Simulation summary

- amorphous Si49H24N15C12 at 2.322 g/cm³: r2SCAN+rVV10 (remark: a learned potential made the glass) Cahill-Watson-Pohl minimum thermal conductivity at T = 300 K 1.4 W/m·K, Cahill minimum lattice thermal conductivity κ<sub>min</sub> at high temperature 1.8 W/m·K, longitudinal sound velocity v<sub>l</sub> 7.94 km/s, shear wave velocity 4.67 km/s
- glassy silicon magnesium oxynitride (Si<sub>0.7</sub>Mg<sub>0.3</sub>O<sub>1.016</sub>N<sub>0.456</sub>): r2SCAN+rVV10 (remark: a learned potential made the glass) Cahill-Watson-Pohl minimum thermal conductivity at T = 300 K 1.3 W/m·K, Cahill minimum lattice thermal conductivity κ<sub>min</sub> at high temperature 1.7 W/m·K, longitudinal sound velocity v<sub>l</sub> 7.46 km/s, shear wave velocity 4.19 km/s
- glassy Se<sub>0.55</sub>As<sub>0.39</sub>S<sub>0.06</sub>: r2SCAN+rVV10 (remark: a learned potential made the glass; its conductivities tend to be high) Cahill-Watson-Pohl minimum thermal conductivity at T = 300 K 0.26 W/m·K, Cahill minimum lattice thermal conductivity κ<sub>min</sub> at high temperature 0.27 W/m·K, longitudinal sound velocity v<sub>l</sub> 2.21 km/s, shear wave velocity 1.16 km/s
- glassy As<sub>0.35</sub>Se<sub>0.34</sub>Sb<sub>0.31</sub>: r2SCAN+rVV10 (remark: a learned potential made the glass; its conductivities tend to be high) Cahill-Watson-Pohl minimum thermal conductivity at T = 300 K 0.29 W/m·K, Cahill minimum lattice thermal conductivity κ<sub>min</sub> at high temperature 0.30 W/m·K, longitudinal sound velocity v<sub>l</sub> 2.42 km/s, shear wave velocity 1.30 km/s
- glassy indium tin oxide (Sn/(In+Sn) = 0.46): r2SCAN+rVV10 (remark: a learned potential made the glass) Cahill-Watson-Pohl minimum thermal conductivity at T = 300 K 0.91 W/m·K, Cahill minimum lattice thermal conductivity κ<sub>min</sub> at high temperature 1.0 W/m·K, longitudinal sound velocity v<sub>l</sub> 5.05 km/s, shear wave velocity 2.53 km/s
- glassy SiBH (atomic ratio Si:B:H = 10:78:12, density 2.146 g/cm³): r2SCAN+rVV10 (remark: a learned potential made the glass) Cahill-Watson-Pohl minimum thermal conductivity at T = 300 K 1.8 W/m·K, Cahill minimum lattice thermal conductivity κ<sub>min</sub> at high temperature 3.0 W/m·K, longitudinal sound velocity v<sub>l</sub> 10.5 km/s, shear wave velocity 6.39 km/s
- glassy Ga<sub>0.46</sub>Zn<sub>0.37</sub>W<sub>0.17</sub>O<sub>1.57</sub>: r2SCAN+rVV10 (remark: a learned potential made the glass) Cahill-Watson-Pohl minimum thermal conductivity at T = 300 K 0.80 W/m·K, Cahill minimum lattice thermal conductivity κ<sub>min</sub> at high temperature 0.86 W/m·K, longitudinal sound velocity v<sub>l</sub> 4.09 km/s, shear wave velocity 2.23 km/s
- glassy Zn<sub>0.53</sub>Sn<sub>0.39</sub>Ga<sub>0.08</sub>O<sub>1.43</sub>: r2SCAN+rVV10 (remark: a learned potential made the glass) Cahill-Watson-Pohl minimum thermal conductivity at T = 300 K 0.97 W/m·K, Cahill minimum lattice thermal conductivity κ<sub>min</sub> at high temperature 1.1 W/m·K, longitudinal sound velocity v<sub>l</sub> 5.19 km/s, shear wave velocity 2.63 km/s